ordered In0.1Al0.9Sb (P1, #1), neutral Vac_Al (site 3 of 9), 40-atom cell, from the pure elements
functional: DFT-r2SCAN
remark: doubtful
formation energy E_f: 2.91 eV

Bi2La7SbN2 (I4/mmm, #139), neutral Vac_La (site 1 of 3), 24-atom cell, from the pure elements
functional: DFT-PBEsol
formation energy E_f: 0.74 eV